Computed values

Compound  Symmetry  Functional  Calcium 3d density of states at the Fermi energy per eV per calcium atom  Rhodium 4d density of states at the Fermi energy per eV per rhodium atom  Gallium 4s density of states at the Fermi energy per eV per gallium atom  Gallium 4p density of states at the Fermi energy per eV per gallium atom
Ca2Rh3Ga  R-3m  DFT (r2SCAN)  0.12  0.54  0.042  0.28